DFT results

Compound & Space group & Case & Theory & Remark & Largest local magnetic moment (spin contribution) [μ_B] \\
\hline
orthorhombic copper germanate & - & Au_Ge defect, 1/6 substitution & SCAN+rVV10 & not the ground state & 0.696 \\
potassium hexafluoroosmate(V) & R-3 & - & r2SCAN & - & 2.285 \\